Calculated properties

Q: What does vdW-DF2 give for HNMe2 adsorbed on bare θ-TaN(0001), ending in Ta (associative (non-dissociative) adsorption at 1.12 nm⁻²) (remark: the surface is metastable, as it has a lower form)?
A: The closest bonding distance of adsorbate N to surface Ta is 2.44 Å.